At the r2SCAN with spin–orbit coupling level, ZrBa2Se2S2 in I4/mmm, No. 139 (remark: The undoped crystal's own electrons and holes change the coefficient by 10 μV/K or more up to 10¹⁸ per cm³ at 600 K and up to 10¹⁹ at 900 K, and the second set's often at heavier doping and lower temperature too. Those values, of which some even have their sign reversed, hang on the gap, and on giving electrons and holes the same relaxation time. r2SCAN usually makes a gap too narrow. HSE06 gives these bands a gap of 1.03 eV) shows an undoped Seebeck coefficient at 300 K of -536 μV K⁻¹, an undoped Seebeck coefficient at 600 K of -330 μV K⁻¹ and an undoped Seebeck coefficient at 900 K of -259 μV K⁻¹.
According to r2SCAN and HSE06, trippkeite (CuAs2O4) has a frequency of the strongest IR mode of 487 1/cm, a highest infrared intensity among the vibrational modes of 2365 km/mol, a summed IR intensity ΣI_IR of 4426 km/mol and a largest ωLO among the polar modes of 777 1/cm.
At the r²SCAN level, PdRuZr2Sb2 in I-42d, No. 122 shows a single-axis rms displacement u_rms (Zr, 0 K) of 0.034 angstrom, a single-axis rms displacement u_rms (Ru, 0 K) of 0.033 angstrom, a single-axis rms displacement u_rms (Pd, 0 K) of 0.035 angstrom and a single-axis rms displacement u_rms (Sb, 0 K) of 0.033 angstrom.
According to HSE06 with spin–orbit coupling, free carriers (electrons) in Bi2CaO6 in P-31m, No. 162 has a peak thermoelectric power factor per relaxation time at 300 K of 2.5 ×10¹⁰ W/(m K² s), a peak thermoelectric power factor per relaxation time at 600 K of 6.9 ×10¹⁰ W/(m K² s) and a peak thermoelectric power factor per relaxation time at 900 K of 12 ×10¹⁰ W/(m K² s).